YMnAl, (100)-oriented film, about 10 Å thick (on the ordered crystal's own axes) by DFT (PBEsol) => lattice parameter a 4.187 Å, b 6.751 Å, average nearest-neighbor distance ⟨d$_{NN}$⟩ 2.586 Å, thickness between the outermost atoms 8.580 Å
Hf2Ta3C5 in R-3m, N substituting for C (site 2 of 3), 6.67% N by DFT (PBEsol) => DOS within ~0.4 eV of E$_{F}$ 0.258 states/eV per atom